Calculated properties

ordered Hf0.75Zr0.25 (Imm2, No. 44)
functional: PET-OMAD-S (machine-learned potential)
S-wave velocity of the polycrystalline material: 1.882 km/s
Θ_D (elastic): 223.9 K

HT-lithium cobalt oxide, (11-20) surface plane, 8.4 Å film
functional: SevenNet-l3i5 (machine-learned potential)
surface energy: 1.3 J/m²

BeZn2S2Te (Imm2), neutral Te vacancy, 30-atom cell, from the pure elements
functional: PET-MAD-S 1.6+D3(BJ) (machine-learned potential)
formation energy E_f: 2.6 eV

MnOF (Pnma, No. 62)
functional: rev-vdW-DF2
density of electronic states g(E) within roughly 0.4 eV on either side of the Fermi level: 0.213 states/eV per atom
spin polarization P close to the Fermi level: 98.91 %
maximum local spin moment: 3.701 μB

ordered Sn0.8Ge0.2Se0.2Te0.8 (R3m, No. 160), (11-20) surface plane, 8.7 Å film
functional: GGA-PBEsol
⟨d_NN⟩: 2.854 Å
film thickness (nucleus to nucleus): 6.823 Å
min. internuclear distance: 2.558 Å

NbP (I41md), neutral Li interstitial, 36-atom cell, P-rich
functional: r2SCAN meta-GGA
remark: doubtful: it includes the strain energy of another functional's geometry
formation energy E_f: 1.2 eV

Ti2SiGe (C2/m), (010) surface, 3.7 Å film
functional: r2SCAN meta-GGA
density of electronic states g(E) within roughly 0.2 eV on either side of the Fermi level: 1.161 states/eV per atom

Sb2AsS2 (C2/m), (110) surface, 3.7 Å film
functional: r2SCAN meta-GGA
remark: doubtful: it includes the strain energy of another functional's geometry
surface energy: 0.4 J/m²

Ge2PBr, neutral Vac_Br in a sheet, under +2% of biaxial strain in its plane, 32-atom cell
functional: GGA-PBEsol
remark: doubtful
E_vac − E_F: 5.0 eV

AlN (F-43m), (110) surface, 13.9 Å film
functional: r2SCAN meta-GGA
surface energy: 2.5 J/m²

Zn3SSe2 (P63mc, No. 186), (10-10) surface plane, 6.9 Å film
functional: HSEsol
ionization energy: 6.4 eV

Al6As2PSb3 (Cm, No. 8)
functional: SevenNet-l3i5 (machine-learned potential)
ΔH_f: -0.3 eV per atom

NbTaHfC3 (Imm2, No. 44), (0 1 0) surface plane, 4.5 Å film
functional: GGA-PBEsol
⟨d_NN⟩: 2.159 Å
film thickness (nucleus to nucleus): 2.303 Å
min. internuclear distance: 2.104 Å

rock-salt TiN (Fm-3m)
functional: GFN1-xTB (tight binding)
bulk modulus K: 237 GPa
measured: bulk modulus 318 GPa (rock-salt)

ordered CdS0.25Se0.25Te0.5 (R3m, No. 160)
functional: r2SCAN0
calculated largest energy gap near the Fermi level: 1.792 eV
calculated energy separation between the highest filled and lowest empty states: 1.792 eV

NiFe2 (Immm, No. 71), (0 1 0) surface plane, 6.8 Å film
functional: r2SCAN meta-GGA
E_vac − E_F: 4.4 eV

barium hafnium sulfide (BaHfS3) (P3m1, No. 156), (11-20) surface plane, 6.7 Å film
functional: GGA-PBEsol
surface energy: 0.1 J/m²

ordered GaSe0.75S0.25 (Cm, No. 8), 2D sheet, 1 layer
functional: HSE06@PBE
remark: doubtful
electron affinity (EA): 3.4 eV

NbTa2AsO10 (Amm2, No. 38)
functional: MACE-MPA-0 (machine-learned potential)
ΔH_f: -2.4 eV per atom

yttrium orthovanadate (YVO4) (I41/amd, No. 141), (1 0 0) surface plane, 7.1 Å film
functional: optB86b-vdW
remark: doubtful: it includes the strain energy of another functional's geometry
surface energy: 0.7 J/m²

hcp copper, neutral Vac_Cu, 36-atom cell
functional: GGA-PBEsol
density of electronic states g(E) within roughly 0.4 eV on either side of the Fermi level: 0.302 states/eV per atom

Ta4InTe4Se4 (F-43m), (001) surface, 11.0 Å film
functional: r2SCAN meta-GGA
E_vac − E_F: 4.7 eV

BiLi2SbO6 (R3, No. 146)
functional: vdW-DF-cx
ΔH_f: -1.5 eV per atom

ordered Mg0.5Zn0.5O (P3m1, No. 156)
functional: SevenNet-l3i5+D3(BJ) (machine-learned potential)
average volume per atom: 12 Å³/atom

Al5Mg (C2/m, No. 12)
functional: r2SCAN meta-GGA
average volume per atom: 17 Å³/atom

ordered SnS0.25Se0.5Te0.25 (Pm, No. 6)
functional: DFT-LDA
directional harmonic mean hole mass ⟨1/m_h*⟩⁻¹: 0.239 m0

ordered Ta0.5Nb0.5VO5 (P4, No. 75), Cl_O (site 4 of 4), 1 in 20
functional: GGA-PBEsol
a: 6.720 Å
unit cell dimension c: 4.374 Å
average nearest-neighbor distance at the doped site: 2.377 Å
lattice volume change on a per-atom basis: 6.947 %

ScBS3 (I-4m2), Be substituting for B, 1 in 5
functional: MACE-MPA-0 (machine-learned potential)
ΔE_sub: -1.5 eV

AlSe (C2/m), sheet, 4 layers
functional: DFT-LDA
ionization energy: 5.1 eV

NiLaSi (I41md, No. 109), (1 1 0) surface plane, 7.3 Å film
functional: r2SCAN meta-GGA
density of electronic states g(E) within roughly 0.2 eV on either side of the Fermi level: 0.637 states/eV per atom

AuLiO (I4/mmm, No. 139), (1 0 0) surface plane, 9.2 Å film
functional: rev-vdW-DF2
E_vac − E_F: 6.2 eV

ordered Ge0.5Si0.5O2 (P21, No. 4), (0 0 1) surface plane, 21.4 Å film
functional: GGA-PBE
electron affinity (EA): 5.3 eV